Within rev-vdW-DF2, CH3C(CH)CC(CH2)CH3/Ru(10-11) is found to have a minimum bond length from adsorbed-species carbon to surface ruthenium of 2.02 Å, a minimum bond length from adsorbed-species hydrogen to surface ruthenium of 1.97 Å, a longest intra-adsorbate C-C bond length of 1.52 Å and a C–H bond length in the adsorbate of 1.15 Å.